We ran G0W0@r²SCAN, before the exciton on double perovskite Ca2ScNbO6 and found that its one-shot GW bandgap before subtracting the exciton binding energy is 5.43 eV.
When Ba3Nb2O8 in C2/c is calculated with G0W0@r²SCAN, before the exciton, the one-shot GW bandgap before subtracting the exciton binding energy is 6.82 eV.
We ran G0W0@r²SCAN, before the exciton on BaSbF5 in Pbcm and found that its one-shot GW bandgap before subtracting the exciton binding energy is 7.97 eV.
When InGaS3 in Cc is calculated with G0W0@r²SCAN, before the exciton, the one-shot GW bandgap before subtracting the exciton binding energy is 2.76 eV.
We ran G0W0@r²SCAN, before the exciton on C12H8N4S2 in P21/c and found that its one-shot GW bandgap before subtracting the exciton binding energy is 1.75 eV.
We ran G0W0@r²SCAN, before the exciton on SrMgSi2F12 in P-3 and found that its one-shot GW bandgap before subtracting the exciton binding energy is 13.18 eV.
When BaPrInTiO6 in Pc is calculated with G0W0@r²SCAN, before the exciton (remark: 4f levels left out), the one-shot GW bandgap before subtracting the exciton binding energy is 5.20 eV.
When Mg4BeSi5F30 in P1 is calculated with G0W0@r²SCAN, before the exciton, the one-shot GW bandgap before subtracting the exciton binding energy is 13.33 eV.
When ScGaAl2O6 in R3 is calculated with G0W0@r²SCAN, before the exciton, the one-shot GW bandgap before subtracting the exciton binding energy is 7.38 eV.
When magnesium hexafluorosilicate (MgSiF6) in P-31c is calculated with G0W0@r²SCAN, before the exciton, the one-shot GW bandgap before subtracting the exciton binding energy is 13.75 eV.
When SrCaSi2F12 in R-3 is calculated with G0W0@r²SCAN, before the exciton, the one-shot GW bandgap before subtracting the exciton binding energy is 12.85 eV.
We ran G0W0@r²SCAN, before the exciton on Zn2SiO4 in R-3 and found that its one-shot GW bandgap before subtracting the exciton binding energy is 5.89 eV.
We ran G0W0@r²SCAN, before the exciton on Ag2TeO3 in P21/c and found that its one-shot GW bandgap before subtracting the exciton binding energy is 3.36 eV.
When NaScGeS4 in Pnma is calculated with G0W0@r²SCAN, before the exciton, the one-shot GW bandgap before subtracting the exciton binding energy is 3.12 eV.
We ran G0W0@r²SCAN, before the exciton on CsMgAlF6 in Imma and found that its one-shot GW bandgap before subtracting the exciton binding energy is 12.11 eV.
We ran G0W0@r²SCAN, before the exciton on rhombohedral LaAlO3 in R-3c and found that its one-shot GW bandgap before subtracting the exciton binding energy is 6.31 eV.
When Rb5GeO3(NH)(NH2) in P-1 is calculated with G0W0@r²SCAN, before the exciton, the one-shot GW bandgap before subtracting the exciton binding energy is 4.06 eV.
When Sc2GeSe4 in Fd-3m is calculated with G0W0@r²SCAN, before the exciton, the one-shot GW bandgap before subtracting the exciton binding energy is 1.38 eV.
When LuMoO4F in P21/c is calculated with G0W0@r²SCAN, before the exciton, the one-shot GW bandgap before subtracting the exciton binding energy is 6.38 eV.
When TlLaO3 in Pnma is calculated with G0W0@r²SCAN, before the exciton, the one-shot GW bandgap before subtracting the exciton binding energy is 2.11 eV.
We ran G0W0@r²SCAN, before the exciton on Ge3SiO8 in Cmmm and found that its one-shot GW bandgap before subtracting the exciton binding energy is 5.28 eV.
When SrCdSb2O7 in Imma is calculated with G0W0@r²SCAN, before the exciton, the one-shot GW bandgap before subtracting the exciton binding energy is 3.93 eV.
When NbSbO4 in P21/c is calculated with G0W0@r²SCAN, before the exciton, the one-shot GW bandgap before subtracting the exciton binding energy is 4.14 eV.
We ran G0W0@r²SCAN, before the exciton on cadmium pyroantimonate (Cd2Sb2O7) in Fd-3m and found that its one-shot GW bandgap before subtracting the exciton binding energy is 2.62 eV.